Calculations on a surface Ga atom (bonded to 5 O; 1.7 Å below the adsorbate-free surface's top heavy atom) beside reacted GaMe3 (split into C2H6Ga (on O) and CH3 (on Ga)) on bare β-Ga2O3(010) (coverage 0.73 per nm²) with r2SCAN+rVV10 (remark: the surface is metastable, as it has a lower form; other products may be lower) yield a length of the shortest gallium–oxygen bond of 1.85 Å and a longest Ga–O bond length of 2.14 Å.